DFT results

Calculations on intermetallic ScZn2 (P-62m, no. 189) with DFT-r2SCAN yield a mean atoms-in-molecules (AIM) charge on Sc of 1.52 e and a mean atoms-in-molecules (AIM) charge on Zn of -0.76 e.
With DFT-r2SCAN, we obtain for ScGa (Cmcm) a magnetization of 0.055 T and a P(E_F) of 24 %.
Calculations on intermetallic SrAg2 (P6/mmm, no. 191) with DFT-r2SCAN yield an unscreened free-carrier plasma energy ħω_p of 5.22 eV, a lowest of the three principal unscreened plasma energies of 4.26 eV, a lowest-energy plasmon of 4.17 eV, an extent of the optically clear region above the plasmon energy of 0.00 eV, a plasmonic figure of merit −ε′/ε″ at 633 nm of 0.65 and a solar absorptivity of the opaque material of 35 %.
Calculations on Ba3HfTa4O15 (Pc) with DFT-r2SCAN yield an occupation n_5p per Ba atom of 5.9, a DOS-weighted average of E − E_VBM over occupied Ba 5p states of -10.73 eV, an occupation n_5d per Hf atom of 1.7, a DOS-weighted average of E − E_VBM over occupied Hf 5d states of -2.99 eV, an occupation n_5d per Ta atom of 2.3 and a DOS-weighted average of E − E_VBM over occupied Ta 5d states of -3.89 eV.
With r²SCAN+rVV10, we obtain for the thallium indium uranium sulfide Tl2InUS4 (P2/m, no. 10) a S 3p partial density of states at the Fermi level per eV per S atom of 0.063.
Calculations on the rubidium cerium dysprosium sulfide Rb3CeDy2S6 (C2/m, no. 12) with r²SCAN+rVV10 yield an electron mass parallel to the b-axis of 0.65 m₀, an effective mass of conduction electrons along a direction inclined 3° to the reciprocal lattice vector a* of 0.67 m₀ and an effective mass m_n* for electrons 3° away from the c axis of 0.74 m₀.
Calculations on Sr2YNi2AlO7 (Ima2, no. 46) with r²SCAN+U yield a CBM effective mass of 1.30 m₀.
Calculations on the sodium vanadium bromide NaV2Br6 (C2/m, no. 12) with r²SCAN+U+rVV10 yield a V 3d partial density of states at the Fermi level per eV per V atom of 1.48 and a Br 4p partial density of states at the Fermi level per eV per Br atom of 0.10.